First-principles data

When a (100) slab of ScInGaN3 (P2_1/m) (t_film = 11.1 Å) is calculated with PBE, the average nearest-neighbor distance ⟨dNN⟩ is 2.107 Å, the slab thickness d between the centres of the outermost atoms is 10.03 Å and the minimum atomic pair distance r_min is 1.938 Å. When the (0001) surface of Cu3Sn (P63/mmc) (8.6 Å film) is calculated with PBE, the average nearest-neighbor distance ⟨dNN⟩ is 2.641 Å, the slab thickness d between the centres of the outermost atoms is 6.838 Å and the minimum atomic pair distance r_min is 2.585 Å. When a (010) slab of TaGeSi (Fdd2) (t_film = 4.4 Å) is calculated with LDA, the average nearest-neighbor distance ⟨dNN⟩ is 2.526 Å, the slab thickness d between the centres of the outermost atoms is 2.761 Å and the minimum atomic pair distance r_min is 2.466 Å. We ran PBE on the (11-20) surface of InGa4Sb5 (R3m) (6.7 Å film) and found that its average nearest-neighbor distance ⟨dNN⟩ is 2.702 Å, its slab thickness d between the centres of the outermost atoms is 5.292 Å and its minimum atomic pair distance r_min is 2.666 Å. We ran PBEsol on a (11-20) slab of CoNiGe2Si2 (R3m) (t_film = 3.9 Å) and found that its average nearest-neighbor distance ⟨dNN⟩ is 2.309 Å, its slab thickness d between the centres of the outermost atoms is 2.115 Å and its minimum atomic pair distance r_min is 2.250 Å. When a (110) slab of Pd (t_film = 9.6 Å) is calculated with PBEsol, the average nearest-neighbor distance ⟨dNN⟩ is 2.681 Å, the slab thickness d between the centres of the outermost atoms is 8.056 Å and the minimum atomic pair distance r_min is 2.667 Å. When a nanosheet of ScSbSe2Te (R3m) (3-layer) is calculated with PBE+D3(BJ), the average nearest-neighbor distance ⟨dNN⟩ is 2.799 Å, the thickness between the outermost atoms is 25.98 Å and the average interlayer spacing is 9.598 Å. We ran rev-vdW-DF2 on a sheet of PbGeO2 (Pc) (1 layer) and found that its average nearest-neighbor distance ⟨dNN⟩ is 2.002 Å, its thickness between the outermost atoms is 2.792 Å, its cell length a is 4.966 Å and its b-axis length is 5.072 Å.